{"compound": "Pd2ScHg", "space_group": "Fm-3m", "method": "LDA", "enthalpy of formation [eV per atom]": -0.71}
{"compound": "post-perovskite sodium nickel fluoride", "method": "PBEsol", "enthalpy of formation [eV per atom]": -2.08}
{"compound": "PbGeCSe", "space_group": "R3m", "method": "LDA", "density of states N(E) averaged over approximately E_F ± 0.2 eV [states/eV per atom]": 0.328, "mean carrier speed at the Fermi energy [10⁵ m/s]": 8.516}
{"compound": "KCr4Ni3O12", "space_group": "Im-3", "method": "r²SCAN", "largest local spin magnetic moment μ_spin [μ_B]": 2.490}
{"compound": "Hf3Ta2S2Se8", "space_group": "Cm", "method": "PBE+D3(BJ)", "shortest bond length from Hf to its first coordination sphere [Å]": 2.501, "maximum distance from Hf to its first-shell neighbors [Å]": 2.715}
{"compound": "SnGe2SiO8", "space_group": "Imm2", "system": "P = 12 GPa", "method": "r²SCAN", "direction-averaged hole mass m_h (harmonic mean) [m0]": 1.280}
{"compound": "ordered CdS0.5Se0.5", "space_group": "Cm", "system": "ordering with Cm symmetry, 50% of pairs unlike", "method": "PBEsol", "remark": "doubtful: it includes the strain energy of another functional's geometry", "E_rel (reference: Cm ordering, 44% unlike pairs) [meV atom⁻¹]": -1.032}
{"compound": "NaTl-type LiCd", "space_group": "Fd-3m", "method": "PET-MAD-S 1.6 (machine-learned potential)", "polycrystalline shear modulus in the Voigt-Reuss-Hill approximation [GPa]": 15.88, "E_Hill [GPa]": 42.24, "second-order elastic constant C11 [GPa]": 47.36, "second-order elastic constant C12 [GPa]": 38.56, "second-order elastic constant C44 [GPa]": 34.59, "Poisson's ratio (Hill)": 0.330}